First-principles data

## Pt$_2$GeSi (Pmn2$_1$)
PET-OMat-S (machine-learned potential) results
remark: without LO-TO splitting
ω$_{max}$(Γ): 384 1/cm

## SnGe$_3$Si$_8$ (P3m1), neutral V$_{Ge}$ defect (site 1 of 3), 36-atom cell, from the pure elements
MACE-MPA-0 (machine-learned potential) results
energy of formation: 2.60 eV

## GaAlN2 (Pmn21), (100) surface, 9.4 Å film
PBE results
calculated band gap: 2.46 eV

## ceria (CeO$_2$) (Fm-3m), neutral O$_{i}$ defect, 24-atom cell
HSE06 results
calculated widest gap in the density of states around E$_F$: 3.397 eV
calculated E$_{LUMO}$ − E$_{HOMO}$: 3.397 eV
measured: undoped CeO2 (Fm-3m): band gap = 3.2 eV (approximate value)

## AlGaPAs (Pmm2), In$_{Al}$ defect, 1 in 8
WC results
remark: doubtful: it includes the strain energy of another functional's geometry
ΔE$_{sub}$: 0.73 eV

## WCs$_2$Cl$_6$, (110) slab, about 7 Å thick, with I for the outermost Cl
rev-vdW-DF2 results
WF: 4.44 eV

## AlGa$_3$As$_2$Sb$_2$ (P3m1), Te$_{Sb}$ defect (site 2 of 2), 1 in 8
LDA results
lattice parameter a: 4.133 Å
lattice parameter c: 13.59 Å
mean dopant–neighbour distance over the 4 closest atoms: 2.689 Å
relative variation of the volume per atom: 0.526 %

## Janus PtSSe (P3m1), sheet, 1 layer
r2SCAN+rVV10 results
calculated band gap: 1.74 eV